DFT results

otherwise H-covered Si(001)-2×1, band of the Ge-B stretch of BH2 bonded to Ge and Si (mixed with the bend of SiH bonded to B and two Si; one mode per cell) at the reacting site after the step BH3(g) → BH2* + H* (at the two atoms of one dimer (bare Si and bare Ge)), 2.4 nm² cell
functional: DFT (PBEsol)
remark: the product may have lower forms
harmonic wavenumber: 518 cm-1

the reaction CHCHCHCHCC* → CCHCHCHCC* + H* on Si-terminated tetragonal WSi2(112)
functional: harmonic transition-state theory on r²SCAN+rVV10//rev-vdW-DF2
remark: the same calculation in rev-vdW-DF2 missed its lab check on barriers; the surface itself rearranges
log10 of the forward rate constant in s⁻¹ (200 °C): 1.4
log10 of the forward rate constant in s⁻¹ (300 °C): 3.5
log10 of the forward rate constant in s⁻¹ (400 °C): 4.9
log10 of the backward rate constant in s⁻¹ (300 °C, per site at unit coverages): 0.8